Computed values

At the DFT (r2SCAN) level, ScPt2In (space group Cmcm) shows a mean Bader charge (Sc) of 1.72 e, a mean Bader charge (Pt) of -1.19 e and a mean Bader charge (In) of 0.66 e.
At the hybrid DFT (HSE06) level, SrAu4Zn (space group C2/m) shows a calculated band gap of 0.00 eV.